PBEsol predicts that Mn3Pb (Fm-3m) (remark: not the ground state) has an energy of formation of 0.58 eV per atom.

PBEsol gives ZnGa4P4S (R3m) an energy of formation of -0.48 eV per atom.

HSE06 predicts that RbTlAu2I4 (I222) has an energy of formation of -0.74 eV per atom.

BLYP predicts that Ti2IrNiCu2Al2 (P-4m2) (remark: doubtful: it includes the strain energy of another functional's geometry) has an energy of formation of -0.55 eV per atom.

r2SCAN gives Zn3GeN (Pm-3m) an energy of formation of 0.38 eV per atom.

SevenNet-0 (machine-learned potential) gives the Pd-Pt-Ni compound PdPtNi2 (P4/mmm) an energy of formation of -0.04 eV per atom.

MACE-MPA-0 (machine-learned potential) predicts that Rb3AlGa2Bi3H3 (R3) has an energy of formation of -0.27 eV per atom.

PET-OMat-S (machine-learned potential) predicts that Ti2AlC MAX phase (P6_3/mmc) has an energy of formation of -0.74 eV per atom.

LDA gives magnesium germanium nitride (Cm) (remark: doubtful: it includes the strain energy of another functional's geometry) an energy of formation of -0.78 eV per atom.

rVV10 gives the strontium tin lead bromide Sr2SnPbBr8 (C2/m) an energy of formation of -1.76 eV per atom.

r2SCAN+rVV10 gives Pb5Se4Te (R3m) an energy of formation of -0.40 eV per atom.

PBEsol gives cubic titanium disulfide an energy of formation of -1.35 eV per atom. When TiS2 (hexagonal, P-3m1) is measured, the formation enthalpy is -407.1 kJ/mol (298 K).

r2SCAN+rVV10 gives the cobalt rhodium silver telluride CoRhAg2Te8 (C2/m) an energy of formation of -0.16 eV per atom.

r2SCAN gives Tl2HfBr6 (C2/m) an energy of formation of -1.50 eV per atom.

MS-PBEl predicts that the yttrium magnesium boride YMgB4 (P6/mmm) ((1,1) superlattice) has an energy of formation of -0.32 eV per atom.

PBEsol gives Cd3Zn2S5 (I-4m2) an energy of formation of -0.70 eV per atom.

r2SCAN-L gives the titanium niobium silicide TiNbSi4 (P-1) (remark: doubtful: it includes the strain energy of another functional's geometry) an energy of formation of -0.38 eV per atom.

SevenNet-0 (machine-learned potential) gives Hf3C2O (P-3m1) an energy of formation of -1.58 eV per atom.

MACE-MPA-0 (machine-learned potential) predicts that the yttrium hafnium gold germanide YHfAu2Ge2 (P-3m1) has an energy of formation of -0.57 eV per atom.

HSE06 gives Mo2PtAu (Cmmm) (remark: doubtful: it includes the strain energy of another functional's geometry) an energy of formation of 0.08 eV per atom.

revTPSS predicts that CuPSe (Pmn2_1) (remark: doubtful: it includes the strain energy of another functional's geometry) has an energy of formation of 0.04 eV per atom.

PBEsol gives Na2Ga2S2TeSe (Pm) an energy of formation of -0.65 eV per atom.

SCAN+rVV10 predicts that the magnesium zinc cadmium sulfide Mg2ZnCdS4 (I-4) has an energy of formation of -1.28 eV per atom.

HSE06 predicts that the Mg-Zn-Ni-In compound Mg3ZnNi2In3 (P-62m) has an energy of formation of -0.11 eV per atom.